orthorhombic C$_{8}$H$_{8}$Cl$_{4}$N$_{4}$Zn (space group Cmcm); r²SCAN; r2SCAN gap without the coupling: 3.27 eV